[WC] ZnCd4SSe4 (Imm2): average volume per atom = 27 Å³ per atom
[OFR2] tetragonal Ti₃ZnAl₂ (P4/mmm): average volume per atom = 16 Å³ per atom
[HSE06] TiTaGaAl (Pmmm): average volume per atom = 16 Å³ per atom
[LDA] cubic Rb₂SeF₆ (Fm-3m): average volume per atom = 15 Å³ per atom
[MACE-MPA-0 (machine-learned potential)] AuAsTe4 (C2/m), -0.75% uniaxial strain along [100]: average volume per atom = 27 Å³ per atom
[MACE-MPA-0 (machine-learned potential)] tetragonal Sr₂FeO₂F₂ (I4/mmm): average volume per atom = 16 Å³ per atom
[r2SCAN] monoclinic K₂MgGeSe₂S₂ (C2): average volume per atom = 26 Å³ per atom
[SG4] tetragonal ordered MgS₀.₈Te₀.₂ (I-4m2), +1% biaxial strain in the (001) plane: average volume per atom = 24 Å³ per atom
[r2SCAN] GaAl4N5 (Immm), -3% uniaxial strain along [010]: average volume per atom = 8 Å³ per atom
[r2SCAN+rVV10] tetragonal Nb₂Ni₄Al₃Ge₃ (I4/mmm), at 10 GPa: average volume per atom = 13 Å³ per atom
[MS-PBEl] orthorhombic NbV₃Ni₈ (Immm): average volume per atom = 12 Å³ per atom
[SevenNet-l3i5+D3(BJ) (machine-learned potential)] rhombohedral Ge₄SF₆ (R3), at 3 GPa (remark: doubtful: it relaxed to a cell whose proportions differ from the given one's by over 8%): average volume per atom = 16 Å³ per atom
[r2SCAN+D3(BJ)-ATM] Al5NPAs3 (Cm): average volume per atom = 19 Å³ per atom
[r2SCAN] rhombohedral ScInSSe (R3m): average volume per atom = 24 Å³ per atom
[PBEsol] Cd3AsBr3 (Pm): average volume per atom = 34 Å³ per atom
[SevenNet-0 (machine-learned potential)] rhombohedral AuFeO₂ (R-3m): average volume per atom = 13 Å³ per atom